First-principles data

FrYS2 in R-3m / r2SCAN / modulus of rigidity (Hill average) 27.11 GPa / Young's modulus (Voigt–Reuss–Hill average) 67.67 GPa / c11 84.17 GPa / c12 23.71 GPa / c13 24.01 GPa / c33 91.36 GPa
AgCd2TlS4 in I-42m / PBEsol / modulus of rigidity (Hill average) 15.80 GPa / Young's modulus (Voigt–Reuss–Hill average) 43.55 GPa / c11 71.14 GPa / c12 54.50 GPa / c13 53.46 GPa / c33 70.44 GPa
triclinic HgPF₆Br in P1, #1 / PET-MAD-S 1.6+D3(BJ) (machine-learned potential) / modulus of rigidity (Hill average) 8.22 GPa / Young's modulus (Voigt–Reuss–Hill average) 22.17 GPa / ν (Hill average) 0.349
rhombohedral CdGa₄Sb₄S in R3m, #160 / MACE-MPA-0+D3(BJ) (machine-learned potential) / modulus of rigidity (Hill average) 22.35 GPa / Young's modulus (Voigt–Reuss–Hill average) 58.87 GPa / c11 90.67 GPa / c12 38.67 GPa / c13 30.43 GPa / c33 102.8 GPa
monoclinic NaTaOCl₄ in C2/m, #12 / optB88-vdW / modulus of rigidity (Hill average) 17.78 GPa / Young's modulus (Voigt–Reuss–Hill average) 45.51 GPa / ν (Hill average) 0.280
Ru4Ir4Co in I4/mmm / PET-OMat-S (machine-learned potential) / modulus of rigidity (Hill average) 198.6 GPa / Young's modulus (Voigt–Reuss–Hill average) 487.2 GPa / c11 591.7 GPa / c12 107.1 GPa / c13 198.1 GPa / c33 485.1 GPa
triclinic ordered Sr₂Si₀.₂₅Ge₀.₇₅O₄ in P1, #1 / rigid-ion Morse (force field) / modulus of rigidity (Hill average) 32.13 GPa / Young's modulus (Voigt–Reuss–Hill average) 83.48 GPa / maximum zone-centre phonon frequency ω_max of the modelled cell 881.9 cm⁻¹ / enthalpy of mixing ΔH_mix from the P21/c end members Sr₂SiO₄ and Sr₂GeO₄ 2.148 meV per atom / ν (Hill average) 0.299 / longitudinal acoustic velocity (polycrystalline average) 4.909 km/s
ZrNb3Ru in R3m / PET-OMAD-S (machine-learned potential) / modulus of rigidity (Hill average) 56.55 GPa / Young's modulus (Voigt–Reuss–Hill average) 152.4 GPa / maximum zone-centre phonon frequency ω_max of the modelled cell 219.5 cm⁻¹ / enthalpy of mixing ΔH_mix from the R-3m end members Zr₄Ru and Nb₄Ru 45.52 meV per atom / ν (Hill average) 0.348 / longitudinal acoustic velocity (polycrystalline average) 5.154 km/s
monoclinic V₄Cr₅ in C2/m, #12 / SevenNet-l3i5 (machine-learned potential) / modulus of rigidity (Hill average) 59.51 GPa / Young's modulus (Voigt–Reuss–Hill average) 164.8 GPa / maximum zone-centre phonon frequency ω_max of the modelled cell 304.6 cm⁻¹ / ν (Hill average) 0.384 / longitudinal acoustic velocity (polycrystalline average) 6.750 km/s / transverse acoustic velocity v_T in polycrystalline form 2.926 km/s
orthorhombic Pu₂Pt in Pnma, #62 / MACE-MPA-0 (machine-learned potential) / modulus of rigidity (Hill average) 9.63 GPa / Young's modulus (Voigt–Reuss–Hill average) 27.66 GPa / ν (Hill average) 0.436 / longitudinal acoustic velocity (polycrystalline average) 2.360 km/s / transverse acoustic velocity v_T in polycrystalline form 0.793 km/s / Debye temperature from elastic wave velocities 92.21 K
rhombohedral ordered ZrPtSn₀.₅Si₀.₅ in R3m, #160 / PBEsol / modulus of rigidity (Hill average) 67.63 GPa / Young's modulus (Voigt–Reuss–Hill average) 177.3 GPa / c11 251.1 GPa / c12 112.4 GPa / c13 104.6 GPa / c33 262.0 GPa
monoclinic ZrSc₂Ir₆Co₃ in C2/m, #12 / PET-OMat-S (machine-learned potential) / modulus of rigidity (Hill average) 101.7 GPa / Young's modulus (Voigt–Reuss–Hill average) 264.7 GPa / maximum zone-centre phonon frequency ω_max of the modelled cell 285.6 cm⁻¹ / enthalpy of mixing ΔH_mix from the P4/mmm end members ZrIr₂Co and ScIr₂Co 1.827 meV per atom / ν (Hill average) 0.301 / longitudinal acoustic velocity (polycrystalline average) 4.996 km/s